{"compound": "ZnSiO3", "space_group": "Ibam", "system": "Co substituting for Si, 1 in 8", "method": "HSE06 hybrid DFT", "remark": "doubtful: it includes the strain energy of another functional's geometry", "energy of substitution [eV]": 6.99}